Simulation summary

Q: What does DFT (r2SCAN) give for Ga at the Σ13 (431) symmetric tilt grain boundary about [-111] in bcc Mo (energetically preferred site, 1.01 nm² of boundary area per solute atom)?
A: The shortest Ga-Mo distance from the solute is 2.53 Å, the Bader charge of the Ga solute is -0.44 e and the Voronoi volume of the Ga solute is 15.5 Å³.